| Crystal | Symmetry | Method | Remark | net spin moment [μ_B/atom] |
|---|---|---|---|---|
| tetragonal In2YBa2O3 | P4/nmm | r2SCAN | - | 0.0 |
| IrSn2 | Im-3m | r2SCAN | the magnetic order is undecided | 0.0 |
| hexagonal BaGeSi3O9 | P-6c2 | r2SCAN | - | 0.0 |
| tetragonal Ta5Se2 | I4/mmm | r2SCAN+D4 | - | 0.0 |
| rhombohedral Ti3RhSe6 | R-3 | r2SCAN | - | 0.0 |
| cubic Co4B6O13 | I-43m | HSE06 | - | 0.0 |
| calciborite (CaB2O4) | Pccn | r2SCAN | - | 0.0 |
| tetragonal Fe3Mn2As4 | P42/m | r2SCAN | - | 0.0 |
| cubic Be4Ir3Co | Im-3m | r2SCAN | - | 0.0 |
| cubic indium germanate | - | r2SCAN+rVV10 | - | 0.0 |
| tetragonal CdPt4KB2 | I-42m | PBEsol | - | 0.0 |
| orthorhombic Hf18Si19 | Pmmn | r2SCAN | - | 0.0 |